DFT results

| compound | space group | method | result |
|---|---|---|---|
| Ru2TaSn | I4/mmm | r2SCAN | formation enthalpy -0.3 eV/atom |
| AuCu3-type YTl3 | - | r2SCAN | mass per unit volume 11.01 g/cm^3; energy above the lowest-energy combination of other phases -22 meV atom⁻¹; cohesive energy Ec 2.89 eV/atom; electronic density of states at the Fermi level N(EF) 0.49 per eV per atom |
| RbZn4P3 | P4/mmm | r2SCAN | magnetic moment 0.0 Bohr magnetons per atom |
| PbS | P21/m | PBE | magnetic moment 0.0 Bohr magnetons per atom |